Calculated properties

* Ge4Sn [C2/m]: AM05 (remark: doubtful: it includes the strain energy of another functional's geometry) formation energy 0.03 eV per atom
* cobalt monoaluminide [R-3m]: rev-vdW-DF2 formation energy -0.26 eV per atom [measured: CoAl (Pm-3m): formation enthalpy -26.4 kcal/mol (298 K)]
* beta1-divanadium hydride: PBE formation energy -0.15 eV per atom
* rhombohedral lanthanum gallium oxide: PBE formation energy -2.68 eV per atom
* IrCoGe2 [P2_1]: LDA (remark: doubtful: it includes the strain energy of another functional's geometry) formation energy -0.23 eV per atom
* Mg2VO4 [Fd-3m]: LDA formation energy -2.91 eV per atom
* HgSnSeTe [P4/mmm]: PBE formation energy -0.22 eV per atom
* Sc2InAlN4 [P2/m]: PET-MAD-S 1.6 (machine-learned potential) formation energy -1.38 eV per atom